Relaxed structures from a DFT study of these cases:
- dimethylbis(methylcyclopentadienyl)hafnium adsorbed on a disordered RuO2 layer on Ru(0001), with 3.8 OH per nm² (a model of ruthenium's native oxide)
- the reaction Hf(MeCp)2Me2 → Hf(MeCp)2Me* + Me* (Hf(MeCp)2Me2 = dimethylbis(methylcyclopentadienyl)hafnium) on a disordered RuO2 layer on Ru(0001), with 3.8 OH per nm² (a model of ruthenium's native oxide)

They can include metastable forms and reference structures, such as a clean host or a free molecule. Learned potentials proposed many of the starting structures, and made any amorphous part.

A slab (C14H26HfO35Ru91, net moment 2.5 μB), relaxed in r2SCAN+rVV10 with the first 25 atoms held:
167
Lattice="13.485 0 0 -6.7425 11.6784 0 0 0 32.5" pbc="T T F"
Ru 1.348 0.779 6
Ru 4.045 0.779 6
Ru 6.742 0.779 6
Ru 9.44 0.779 6
Ru 12.136 0.779 6
Ru 0 3.114 6
Ru 2.697 3.114 6
Ru 5.394 3.114 6
Ru 8.091 3.114 6
Ru 10.788 3.114 6
Ru -1.348 5.45 6
Ru 1.348 5.45 6
Ru 4.045 5.45 6
Ru 6.742 5.45 6
Ru 9.44 5.45 6
Ru -2.697 7.786 6
Ru 0 7.786 6
Ru 2.697 7.786 6
Ru 5.394 7.786 6
Ru 8.091 7.786 6
Ru -4.045 10.121 6
Ru -1.348 10.121 6
Ru 1.348 10.121 6
Ru 4.045 10.121 6
Ru 6.742 10.121 6
Ru 5.385 1.562 8.028
Ru 1.338 3.902 8.029
Ru 4.035 3.901 8.041
Ru 9.433 3.881 8.015
Ru -2.678 6.224 8.025
Ru -0.017 6.245 8.038
Ru -4.042 8.545 8.04
Ru 1.355 8.566 8.037
Ru 6.745 8.555 8.02
Ru -5.375 10.918 8.038
Ru -2.703 10.888 8.036
Ru 0.007 1.538 8.071
Ru 8.098 1.549 8.064
Ru 10.781 1.545 8.072
Ru 2.663 1.563 8.071
Ru -1.359 3.896 8.059
Ru 6.744 3.881 8.058
Ru 2.728 6.236 8.055
Ru 5.408 6.209 8.075
Ru 8.075 6.236 8.053
Ru -1.344 8.569 8.05
Ru 4.073 8.589 8.071
Ru -0.003 10.893 8.058
Ru 2.713 10.887 8.101
Ru 5.39 10.915 8.066
Ru 9.441 5.421 10.037
Ru 1.346 5.527 10.038
Ru 6.681 0.755 10.106
Ru 4.034 0.871 10.099
Ru 5.395 3.085 10.106
Ru 8.099 3.06 10.11
Ru 10.741 3.093 10.057
Ru -0.032 3.191 10.079
Ru 2.597 3.166 10.13
Ru 6.774 5.361 10.14
Ru -2.689 7.738 10.084
Ru 5.43 7.696 10.147
Ru -0.015 7.797 10.122
Ru 2.776 7.792 10.107
Ru 8.17 7.778 10.126
Ru 1.25 10.032 10.14
Ru -3.991 10.063 10.102
Ru 6.818 10.25 10.053
Ru 1.303 0.834 10.246
Ru 9.431 0.848 10.198
Ru 12.159 0.814 10.17
Ru -1.305 5.44 10.173
Ru 4.1 5.455 10.162
Ru -1.299 10.128 10.156
Ru 4.248 10.057 10.273
O 2.602 10.767 11.391
O -0.575 4.265 11.789
O -2.724 9.877 11.827
O 8.853 2.178 11.935
O 6.556 0.58 12.026
O 4.002 1.326 11.976
O 9.504 5.113 11.957
O 1.209 6.075 12.022
O 2.248 3.466 12.111
O 5.703 7.402 12.067
O 8.458 7.66 12.14
O 2.984 7.971 12.093
O 11.903 1.113 12.2
Ru 6.849 8.94 12.233
O 5.093 9.983 12.217
O 1.308 1.037 12.279
Ru 4.117 3.273 12.33
O 6.877 4.838 12.253
Ru -3.901 11.518 12.338
O 4.144 5.3 12.407
Ru 6.544 11.381 12.371
Ru 6.846 2.468 12.467
Ru -2.989 8.029 12.63
Ru -2.147 5.498 12.719
Ru -0.274 7.473 12.687
Ru 1.664 9.378 12.655
Ru -0.831 10.443 12.773
O -5.371 10.269 12.906
Ru 0.862 4.532 13.176
O 10.991 3.665 13.305
Ru 8.255 5.865 13.263
Ru 2.66 6.463 13.275
Ru 5.772 6.014 13.427
O 5.309 2.738 13.639
O -1.429 8.702 13.592
Ru 12.047 2.086 13.823
Ru 9.295 2.777 13.764
O -0.539 5.816 13.809
O -3.395 6.531 13.831
O 1.288 7.853 13.848
O 0.743 10.586 13.779
H 4.341 9.009 13.946
O -2.44 11.293 13.877
H 4.576 0.527 14.072
H 7.73 0.734 14.052
O 0.129 2.985 14.06
O 7.641 1.698 14.223
O 8.401 4.27 14.331
O 12.734 0.136 14.427
O 7.15 6.986 14.389
O 4.298 6.997 14.497
H 5.129 11.377 14.472
O 2.305 4.906 14.645
H 5.579 3.808 14.704
C 4.45 8.348 14.816
O 10.531 1.933 14.912
H -5.499 9.781 15.01
H 3.097 10.947 15.037
O 5.637 4.731 15.104
H 5.519 8.502 15.149
H 4.749 4.92 15.446
H 1.845 5.26 15.417
H 3.722 8.621 15.587
H 1.98 9.932 15.954
C 2.62 10.813 16.012
H 8.716 0.007 16.141
C -5.511 9.649 16.084
H 8.082 7.445 16.318
H 1.055 0.065 16.809
H 11.668 0.805 16.787
C 8.038 8.42 16.781
C -5.608 10.69 17.036
C 3.587 10.738 17.145
Hf 5.798 9.47 17.211
H 5.901 6.672 17.296
C 4.637 11.659 17.424
H 4.225 7.178 17.566
C 5.268 7.394 17.824
C 7.993 8.682 18.17
C 3.533 9.827 18.226
H 2.846 8.999 18.311
C -5.604 10.089 18.325
C 5.178 11.345 18.688
H 5.369 7.193 18.895
H 7.782 6.7 18.957
H 12.706 0.211 19.186
C 4.52 10.191 19.177
C 8.15 7.678 19.262
H -5.623 10.606 19.273
H -4.275 7.57 19.509
H 4.718 9.686 20.111
H 7.628 7.98 20.171

A slab (C14H26HfO35Ru91, net moment 3 μB), relaxed in r2SCAN+rVV10 with the first 25 atoms held:
167
Lattice="13.485 0 0 -6.7425 11.6784 0 0 0 32.5" pbc="T T F"
Ru 1.348 0.779 6
Ru 4.045 0.779 6
Ru 6.742 0.779 6
Ru 9.44 0.779 6
Ru 12.136 0.779 6
Ru 0 3.114 6
Ru 2.697 3.114 6
Ru 5.394 3.114 6
Ru 8.091 3.114 6
Ru 10.788 3.114 6
Ru -1.348 5.45 6
Ru 1.348 5.45 6
Ru 4.045 5.45 6
Ru 6.742 5.45 6
Ru 9.44 5.45 6
Ru -2.697 7.786 6
Ru 0 7.786 6
Ru 2.697 7.786 6
Ru 5.394 7.786 6
Ru 8.091 7.786 6
Ru -4.045 10.121 6
Ru -1.348 10.121 6
Ru 1.348 10.121 6
Ru 4.045 10.121 6
Ru 6.742 10.121 6
Ru 5.392 1.563 8.029
Ru 1.345 3.897 8.024
Ru 4.042 3.9 8.048
Ru 9.434 3.884 8.009
Ru -2.677 6.23 8.025
Ru -0.018 6.249 8.032
Ru -4.039 8.543 8.027
Ru 1.354 8.573 8.035
Ru 6.742 8.558 8.011
Ru -5.37 10.913 8.038
Ru 0.002 1.542 8.055
Ru 8.099 1.548 8.066
Ru 2.677 1.567 8.065
Ru 10.785 1.55 8.065
Ru -1.354 3.897 8.054
Ru 6.749 3.882 8.058
Ru 2.735 6.238 8.051
Ru 5.411 6.205 8.072
Ru 8.076 6.238 8.053
Ru -1.346 8.586 8.084
Ru 4.074 8.586 8.067
Ru -2.694 10.89 8.055
Ru -0.026 10.884 8.075
Ru 2.705 10.891 8.099
Ru 5.386 10.919 8.06
Ru 9.454 5.431 10.031
Ru 1.352 5.521 10.021
Ru 6.699 0.75 10.119
Ru 4.048 0.857 10.094
Ru 5.412 3.079 10.116
Ru 8.098 3.062 10.103
Ru 10.747 3.103 10.053
Ru -0.02 3.196 10.066
Ru 2.616 3.151 10.14
Ru 6.783 5.363 10.145
Ru 5.429 7.684 10.14
Ru -2.685 7.776 10.114
Ru 0.005 7.797 10.126
Ru 2.79 7.782 10.113
Ru 8.178 7.789 10.119
Ru -4.042 10.078 10.08
Ru 6.801 10.26 10.054
Ru 1.311 0.82 10.154
Ru 12.166 0.821 10.187
Ru 9.441 0.862 10.187
Ru -1.292 5.432 10.159
Ru 4.11 5.44 10.158
Ru 1.241 10.034 10.154
Ru 4.24 10.039 10.257
Ru -1.357 10.119 10.273
O 2.642 10.783 11.33
O -0.53 4.226 11.766
O 8.953 2.269 11.941
O 4.004 1.203 12.039
O 9.564 5.178 11.951
O 1.284 6.003 11.998
O 5.696 7.336 12.034
O 6.708 0.602 12.064
O 2.285 3.391 12.118
O 8.48 7.75 12.103
O 3.082 7.85 12.09
O 1.168 1.005 12.182
O 11.818 1.105 12.2
Ru 6.768 8.907 12.209
O 4.994 9.906 12.218
O -2.392 10.264 12.164
Ru 4.16 3.191 12.346
O 6.962 4.812 12.294
Ru -4.022 11.524 12.334
O 4.23 5.201 12.42
Ru 6.413 11.33 12.363
Ru 6.93 2.518 12.456
Ru -0.126 7.43 12.635
Ru -2.878 8.274 12.618
Ru 1.846 9.277 12.601
Ru -2.106 5.577 12.686
O -5.516 10.24 12.882
Ru -0.483 10.51 12.895
Ru 0.905 4.484 13.159
Ru 8.31 5.96 13.226
O 11.08 3.774 13.338
Ru 2.747 6.349 13.275
Ru 5.851 5.968 13.491
O -1.217 8.71 13.543
O 5.389 2.698 13.57
O -3.314 6.723 13.716
Ru 12.074 2.114 13.806
Ru 9.391 2.896 13.766
O -0.47 5.821 13.77
O 1.406 7.765 13.813
O 1.183 10.542 13.791
H 7.9 0.858 14.128
O 0.158 2.972 14.061
O 7.74 1.819 14.227
O 7.154 7.111 14.294
C 2.695 0.132 14.41
O 12.809 0.273 14.387
H 5.496 0.738 14.424
O 8.528 4.406 14.353
O 4.331 6.914 14.462
H 3.257 1.047 14.593
O 2.327 4.817 14.62
H 1.65 0.247 14.69
O -1.129 11.49 14.692
H 5.341 11.447 14.779
O 10.572 2.007 14.907
H -3.584 10.952 14.89
H 6.628 4.27 15.035
O 5.811 4.797 15
H 4.293 6.489 15.332
H 1.894 5.145 15.419
H -2.593 8.879 15.448
H 0.059 8.496 15.667
H 5.013 2.539 15.797
C -2.001 9.027 16.337
H 8.409 0.6 16.371
H 7.784 2.851 16.362
H 1.748 10.514 16.357
C -0.611 8.803 16.456
C 5.096 1.998 16.729
Hf -0.927 11.256 16.772
C 1.31 11.373 16.872
H 3.083 1.048 16.959
H -4.51 10.004 17.01
C 4.075 1.225 17.349
C 7.47 2.812 17.403
C 6.228 2.009 17.576
C -2.513 9.456 17.582
H 7.295 3.839 17.736
C -0.251 9.083 17.794
C -3.961 9.66 17.888
H 1.718 11.396 17.888
H 8.293 2.403 17.99
H -4.411 8.714 18.2
H 0.743 9.025 18.208
C -1.414 9.49 18.486
C 4.579 0.763 18.584
C 5.912 1.21 18.705
H -4.123 10.376 18.694
H 4.047 0.162 19.302
H 6.582 1.005 19.528
H -1.465 9.764 19.529

A slab (C14H26HfO35Ru91, net moment 1.8 μB), relaxed in r2SCAN+rVV10 with the first 25 atoms held:
167
Lattice="13.485 0 0 -6.7425 11.6784 0 0 0 32.5" pbc="T T F"
Ru 1.348 0.779 6
Ru 4.045 0.779 6
Ru 6.742 0.779 6
Ru 9.44 0.779 6
Ru 12.136 0.779 6
Ru 0 3.114 6
Ru 2.697 3.114 6
Ru 5.394 3.114 6
Ru 8.091 3.114 6
Ru 10.788 3.114 6
Ru -1.348 5.45 6
Ru 1.348 5.45 6
Ru 4.045 5.45 6
Ru 6.742 5.45 6
Ru 9.44 5.45 6
Ru -2.697 7.786 6
Ru 0 7.786 6
Ru 2.697 7.786 6
Ru 5.394 7.786 6
Ru 8.091 7.786 6
Ru -4.045 10.121 6
Ru -1.348 10.121 6
Ru 1.348 10.121 6
Ru 4.045 10.121 6
Ru 6.742 10.121 6
Ru 5.382 1.561 8.028
Ru 1.341 3.898 8.024
Ru 4.037 3.904 8.046
Ru 9.434 3.888 8.019
Ru -2.685 6.225 8.027
Ru -0.019 6.247 8.029
Ru 2.731 6.234 8.045
Ru -4.046 8.545 8.047
Ru -1.347 8.571 8.05
Ru 1.351 8.568 8.031
Ru 6.748 8.557 8.024
Ru -5.373 10.918 8.041
Ru -2.704 10.89 8.042
Ru 0.005 1.537 8.065
Ru 8.096 1.543 8.058
Ru 10.782 1.543 8.069
Ru 2.669 1.567 8.075
Ru -1.359 3.892 8.057
Ru 6.742 3.889 8.054
Ru 5.414 6.207 8.08
Ru 8.078 6.234 8.069
Ru 4.078 8.591 8.062
Ru -0.005 10.894 8.061
Ru 2.715 10.882 8.091
Ru 5.395 10.914 8.069
Ru 1.344 5.529 10.019
Ru 6.679 0.762 10.103
Ru 4.034 0.881 10.113
Ru 5.396 3.09 10.111
Ru 8.102 3.057 10.092
Ru 10.745 3.092 10.056
Ru -0.025 3.189 10.072
Ru 2.606 3.176 10.132
Ru -1.296 5.433 10.15
Ru 9.438 5.429 10.062
Ru -2.689 7.74 10.094
Ru -0.014 7.799 10.11
Ru 2.772 7.795 10.077
Ru 1.249 10.031 10.144
Ru -3.997 10.064 10.112
Ru 6.825 10.257 10.064
Ru 1.308 0.84 10.218
Ru 9.429 0.847 10.183
Ru 12.166 0.808 10.181
Ru 6.78 5.359 10.156
Ru 4.105 5.464 10.162
Ru 5.427 7.697 10.154
Ru 8.164 7.776 10.15
Ru -1.298 10.132 10.164
Ru 4.252 10.056 10.275
O 2.606 10.77 11.382
O 8.871 2.147 11.824
O -0.576 4.272 11.754
O -2.732 9.924 11.818
O 6.578 0.65 12.035
O 4.005 1.336 11.994
O 9.453 5.133 11.984
O 1.185 6.094 11.981
O 2.962 7.987 12.035
O 2.272 3.481 12.112
O 5.725 7.364 12.062
O 11.883 1.103 12.203
O 8.396 7.63 12.199
Ru 6.81 8.938 12.243
O 5.071 9.959 12.223
O 1.277 1.028 12.254
Ru -3.919 11.539 12.348
Ru 4.148 3.29 12.352
O 6.923 4.82 12.393
O 4.186 5.309 12.382
Ru 6.511 11.366 12.389
Ru 6.876 2.556 12.5
Ru -3.02 8.079 12.621
Ru -2.169 5.513 12.673
Ru -0.276 7.505 12.652
Ru 1.676 9.398 12.663
Ru -0.817 10.492 12.775
O -5.403 10.271 12.906
Ru 0.867 4.562 13.139
O 10.986 3.645 13.211
Ru 2.666 6.474 13.214
Ru 8.276 5.911 13.353
Ru 5.782 6.039 13.489
O -1.436 8.728 13.547
O 5.355 2.838 13.641
Ru 9.344 2.712 13.666
O -0.558 5.841 13.749
Ru 12.059 2.106 13.818
O -3.361 6.566 13.812
O 1.294 7.842 13.802
O 0.754 10.6 13.784
O -2.445 11.299 13.877
H 7.737 0.736 14.048
O 0.111 3.041 14.044
H 4.551 0.528 14.11
O 7.694 1.709 14.193
O 4.27 7.148 14.26
O 12.869 0.285 14.41
O 2.304 4.935 14.58
O 8.675 4.336 14.665
O 7.131 6.929 14.715
H 5.408 11.44 14.788
O 10.587 1.975 14.93
H -4.749 8.865 14.96
H 5.567 4.045 15.241
O 5.724 5.002 15.214
H 4.163 7.025 15.22
H 10.576 4.796 15.427
H 1.886 5.277 15.382
C 9.539 4.69 15.754
H -3.446 7.974 15.775
C -4.257 8.688 15.92
H 9.207 5.646 16.157
H -3.811 9.638 16.226
H 5.212 1.939 16.445
H 7.753 2.632 16.544
H 9.471 3.916 16.517
H 6.511 9.551 16.594
H 3.58 6.205 16.659
Hf 6.468 6.348 16.663
H 3.959 7.947 16.82
C 5.62 2.75 17.034
H 2.881 3.621 17.037
C 8.258 8.229 16.952
C 6.958 3.124 17.082
C 4.29 6.932 17.076
C 6.979 8.785 17.197
C 4.869 3.645 17.832
C 7.086 4.279 17.917
C 8.476 7.249 17.946
C 3.39 3.622 18.006
H 9.375 6.66 18.06
H 4.154 6.855 18.156
C 5.767 4.559 18.411
H 8.004 4.569 18.409
C 6.461 8.223 18.387
H 3.069 2.715 18.527
H 3.039 4.479 18.581
C 7.374 7.256 18.843
H 5.521 8.478 18.847
H 5.511 5.25 19.201
H 7.274 6.644 19.725

A slab (C14H26HfO35Ru91, net moment 4.3 μB), relaxed in r2SCAN+rVV10 with the first 25 atoms held:
167
Lattice="13.485 0 0 -6.7425 11.6784 0 0 0 32.5" pbc="T T F"
Ru 1.348 0.779 6
Ru 4.045 0.779 6
Ru 6.742 0.779 6
Ru 9.44 0.779 6
Ru 12.136 0.779 6
Ru 0 3.114 6
Ru 2.697 3.114 6
Ru 5.394 3.114 6
Ru 8.091 3.114 6
Ru 10.788 3.114 6
Ru -1.348 5.45 6
Ru 1.348 5.45 6
Ru 4.045 5.45 6
Ru 6.742 5.45 6
Ru 9.44 5.45 6
Ru -2.697 7.786 6
Ru 0 7.786 6
Ru 2.697 7.786 6
Ru 5.394 7.786 6
Ru 8.091 7.786 6
Ru -4.045 10.121 6
Ru -1.348 10.121 6
Ru 1.348 10.121 6
Ru 4.045 10.121 6
Ru 6.742 10.121 6
Ru 5.383 1.563 8.031
Ru 1.337 3.899 8.025
Ru 4.033 3.903 8.039
Ru 9.432 3.88 8.015
Ru -2.681 6.225 8.023
Ru -0.021 6.245 8.032
Ru -4.042 8.543 8.042
Ru -1.349 8.565 8.047
Ru 6.744 8.555 8.016
Ru -5.374 10.918 8.031
Ru -2.703 10.893 8.031
Ru 0.008 1.538 8.068
Ru 8.098 1.549 8.065
Ru 10.78 1.546 8.072
Ru 2.664 1.564 8.071
Ru -1.36 3.898 8.057
Ru 6.744 3.882 8.06
Ru 2.729 6.242 8.054
Ru 5.41 6.21 8.075
Ru 8.074 6.236 8.055
Ru 1.358 8.575 8.051
Ru 4.071 8.59 8.072
Ru 0.007 10.893 8.065
Ru 2.714 10.887 8.098
Ru 5.391 10.911 8.062
Ru 9.436 5.419 10.038
Ru 1.342 5.532 10.026
Ru 6.825 10.248 10.049
Ru 6.68 0.756 10.106
Ru 4.032 0.867 10.098
Ru 5.382 3.091 10.107
Ru 8.097 3.059 10.113
Ru 10.741 3.094 10.057
Ru -0.033 3.189 10.073
Ru 2.6 3.169 10.131
Ru 6.771 5.357 10.147
Ru -2.694 7.734 10.09
Ru 5.428 7.698 10.148
Ru -0.014 7.806 10.117
Ru 2.774 7.798 10.117
Ru 8.165 7.778 10.125
Ru -3.977 10.06 10.102
Ru -1.301 10.137 10.131
Ru 1.302 0.835 10.241
Ru 9.431 0.841 10.201
Ru 12.157 0.811 10.165
Ru -1.306 5.445 10.17
Ru 4.1 5.457 10.159
Ru 1.251 10.034 10.184
Ru 4.252 10.056 10.283
O 2.624 10.778 11.41
O -0.615 4.272 11.769
O -2.781 9.861 11.831
O 8.855 2.169 11.946
O 6.568 0.565 12.021
O 3.983 1.314 11.974
O 9.484 5.114 11.957
O 1.169 6.091 11.987
O 2.233 3.48 12.095
O 5.691 7.4 12.056
O 8.442 7.637 12.13
O 2.964 7.97 12.099
O 11.903 1.102 12.177
Ru 6.837 8.926 12.234
O 5.113 9.972 12.208
O 1.305 1.046 12.27
Ru 4.104 3.277 12.339
O 6.867 4.805 12.283
Ru -3.917 11.512 12.347
O 4.146 5.296 12.396
Ru 6.558 11.369 12.355
Ru 6.831 2.467 12.453
Ru -3.031 8.022 12.638
Ru -2.165 5.5 12.716
Ru -0.308 7.5 12.658
Ru -0.867 10.405 12.725
Ru 1.723 9.412 12.803
O -5.383 10.253 12.92
Ru 0.841 4.543 13.138
Ru 2.637 6.434 13.247
O 10.966 3.672 13.301
Ru 8.236 5.857 13.266
Ru 5.774 5.983 13.483
O 5.312 2.735 13.563
O -1.46 8.695 13.594
Ru 12.052 2.096 13.781
Ru 9.282 2.771 13.765
O -0.551 5.822 13.789
O -3.409 6.525 13.837
O 1.246 7.822 13.839
O 0.621 10.6 13.833
O -2.433 11.274 13.865
O 0.111 3.011 14.034
H 4.052 10.092 14.003
H 4.587 0.503 14.072
H 7.675 0.748 14.082
O 7.614 1.718 14.228
O 7.118 7.04 14.347
O 12.882 0.279 14.363
O 8.408 4.274 14.351
C 3.077 9.868 14.424
O 4.243 6.924 14.478
O 2.266 4.863 14.585
H 5.397 11.422 14.673
O 10.537 1.893 14.857
H 3.084 8.889 14.938
H 2.581 10.721 14.917
H 6.347 4.138 14.997
O 5.651 4.813 14.995
H 4.191 6.353 15.262
H 1.799 5.132 15.387
H 0.304 9.023 15.586
H 5.938 9.249 15.652
H 1.974 7.039 16.243
C 0.771 8.886 16.548
H 8.316 0.525 16.643
H 5.89 6.808 16.627
C 5.535 9.511 16.623
H 12.33 0.066 16.659
H -0.574 11.277 16.778
C 1.647 7.826 16.907
H 9.994 0.961 16.968
Hf 3.061 9.834 16.979
C 5.358 10.812 17.152
C 9.193 0.278 17.252
H 4.362 6.533 17.473
C 5.309 7.079 17.509
C 5.139 8.563 17.601
C 0.585 9.717 17.671
C -0.391 10.838 17.759
H -1.345 10.454 18.129
H 8.923 0.504 18.29
C 2.016 8.005 18.254
H 5.847 6.709 18.385
H -0.06 11.624 18.436
C 4.846 10.683 18.461
C 1.398 9.196 18.715
C 4.709 9.304 18.738
H 2.669 7.366 18.826
H 4.597 11.496 19.125
H 4.374 8.879 19.673
H 1.489 9.615 19.708

A slab (C14H26HfO35Ru91, net moment 6.1 μB), relaxed in r2SCAN+rVV10 with the first 25 atoms held:
167
Lattice="13.485 0 0 -6.7425 11.6784 0 0 0 32.5" pbc="T T F"
Ru 1.348 0.779 6
Ru 4.045 0.779 6
Ru 6.742 0.779 6
Ru 9.44 0.779 6
Ru 12.136 0.779 6
Ru 0 3.114 6
Ru 2.697 3.114 6
Ru 5.394 3.114 6
Ru 8.091 3.114 6
Ru 10.788 3.114 6
Ru -1.348 5.45 6
Ru 1.348 5.45 6
Ru 4.045 5.45 6
Ru 6.742 5.45 6
Ru 9.44 5.45 6
Ru -2.697 7.786 6
Ru 0 7.786 6
Ru 2.697 7.786 6
Ru 5.394 7.786 6
Ru 8.091 7.786 6
Ru -4.045 10.121 6
Ru -1.348 10.121 6
Ru 1.348 10.121 6
Ru 4.045 10.121 6
Ru 6.742 10.121 6
Ru 5.389 1.557 8.024
Ru 1.333 3.903 8.022
Ru 4.032 3.906 8.037
Ru 9.436 3.88 8.013
Ru -2.685 6.223 8.029
Ru -0.022 6.244 8.04
Ru -4.043 8.547 8.041
Ru -1.348 8.57 8.048
Ru 1.353 8.566 8.037
Ru 6.748 8.558 8.034
Ru -5.369 10.922 8.04
Ru -2.701 10.892 8.038
Ru 0 1.542 8.076
Ru 10.802 1.536 8.059
Ru 2.672 1.569 8.067
Ru 8.097 1.552 8.062
Ru -1.353 3.898 8.051
Ru 6.748 3.883 8.058
Ru 2.728 6.238 8.054
Ru 5.41 6.21 8.076
Ru 8.076 6.234 8.056
Ru 4.074 8.589 8.065
Ru -0.001 10.89 8.057
Ru 2.714 10.873 8.091
Ru 5.396 10.921 8.062
Ru 1.342 5.528 10.03
Ru 6.685 0.757 10.101
Ru 4.035 0.885 10.098
Ru 5.407 3.078 10.096
Ru 8.121 3.055 10.142
Ru 10.717 3.052 10.063
Ru -0.042 3.199 10.082
Ru 2.596 3.185 10.116
Ru 6.773 5.357 10.144
Ru 9.439 5.423 10.05
Ru -2.69 7.74 10.087
Ru 5.426 7.696 10.144
Ru -0.02 7.8 10.113
Ru 2.78 7.799 10.099
Ru 8.176 7.766 10.128
Ru 1.251 10.033 10.145
Ru -3.991 10.063 10.105
Ru 6.826 10.27 10.062
Ru 9.447 0.822 10.154
Ru 1.333 0.852 10.198
Ru -1.309 5.444 10.183
Ru 4.105 5.453 10.163
Ru -1.299 10.133 10.153
Ru 12.185 0.833 10.266
Ru 4.251 10.054 10.276
O 2.606 10.78 11.382
O 9.457 2.372 11.661
O -0.59 4.311 11.782
O -2.744 9.896 11.819
O 6.486 0.678 12.023
O 3.962 1.348 11.977
O 9.528 5.102 11.98
O 1.198 6.133 11.991
O 5.668 7.402 12.042
O 2.241 3.507 12.096
O 8.471 7.657 12.126
O 2.99 7.993 12.071
O 1.286 1.028 12.24
O 11.975 1.077 12.231
Ru 6.829 8.913 12.241
O 5.079 9.96 12.22
O 6.833 4.821 12.285
Ru 6.505 11.356 12.336
Ru -3.924 11.533 12.328
Ru 6.631 2.606 12.412
Ru 4.125 3.284 12.37
O 4.159 5.305 12.403
Ru -2.99 8.055 12.635
Ru -0.262 7.524 12.681
Ru 1.685 9.405 12.662
Ru -2.132 5.532 12.75
Ru -0.827 10.489 12.754
O -5.417 10.29 12.927
Ru 0.898 4.577 13.137
Ru 8.247 5.878 13.242
Ru 2.675 6.484 13.249
Ru 9.246 2.839 13.527
O 11.032 3.744 13.471
Ru 5.781 6.023 13.495
O -1.419 8.747 13.582
O 5.244 2.812 13.727
O 0.755 10.638 13.745
O -0.507 5.879 13.805
O -3.401 6.574 13.836
O 1.304 7.874 13.831
H 7.742 0.816 13.872
O -2.427 11.305 13.851
O 7.633 1.785 14.005
O 0.197 3.098 14.009
H 4.561 0.532 14.104
Ru 12.037 2.325 14.292
O 8.431 4.292 14.323
O 7.145 7.099 14.3
O 4.279 7.022 14.437
H 4.026 9.95 14.396
O 10.217 1.679 14.557
O 2.319 4.928 14.588
H 1.852 0.4 14.722
H 4.992 11.675 14.932
O 5.691 4.899 15.031
H -4.758 9.174 14.981
H 6.416 4.253 15.055
O 12.551 0.464 15.169
H 4.222 6.603 15.31
H 1.865 5.247 15.379
H 6.216 8.664 15.397
C 3.588 10.046 15.398
H 2.792 9.297 15.461
H -3.114 9.473 15.545
H 3.105 11.023 15.494
C 1.923 0.267 15.791
H -1.594 4.408 15.83
C -4.16 9.42 15.86
C -1.57 3.345 16.072
C 5.833 9.095 16.311
H 1.473 2.317 16.512
C 4.606 9.795 16.464
C -4.563 10.726 16.465
H 11.005 3.04 16.586
H -4.252 8.598 16.569
C 1.702 1.287 16.743
H -0.692 3.101 16.665
Hf 6.555 11.37 16.98
C 6.439 8.979 17.587
H 7.362 8.464 17.798
C 4.494 10.155 17.826
C -4.633 11.016 17.859
C 1.829 0.712 18.029
H 11.361 1.262 18.302
H 3.686 10.722 18.261
C 12.426 1.102 18.504
H -0.58 2.082 18.545
C 5.62 9.647 18.52
H -4.472 10.299 18.651
H 1.71 1.224 18.97
H 12.484 0.677 19.512
H 5.816 9.763 19.575
